PBEsol run on CaMgGe2Si2 (space group #160) finished: lattice parameter a = 3.842 Å, c = 29.52 Å
optB88-vdW run on LaYC2I2 (space group #8), 2D slab, 2 layers thick finished: near-Fermi-level density of states (DOS, window half-width ≈ 0.2 eV) = 0.271 states/eV per atom
PBEsol run on InGaAl5As7 (space group P1), neutral As vacancy (site 7 of 7), 28-atom cell, from the pure elements (remark: doubtful: it includes the strain energy of another functional's geometry) finished: defect formation energy = 3.9 eV
WC run on TaNbO5 (space group Pm), neutral O vacancy (site 5 of 5), 28-atom cell, from the pure elements (remark: doubtful: it includes the strain energy of another functional's geometry) finished: defect formation energy = 6.0 eV
PBEsol run on InSbSe2Te, 2D slab (remark: doubtful) finished: conduction band minimum below the vacuum level = 4.8 eV
RPBE run on PbSiGe10 (space group #1) finished: calculated band gap Eg = 0.0 eV
LDA run on ordered Sn0.5Ge0.5O2 (space group #65), (010) surface plane, 13.1-Å-thick slab (remark: doubtful: it includes the strain energy of another functional's geometry) finished: surface energy per unit area = 1.4 J/m2
PBE run on ZrSiC2 (space group #26) finished: near-Fermi-level density of states (DOS, window half-width ≈ 0.4 eV) = 0.060 states/eV per atom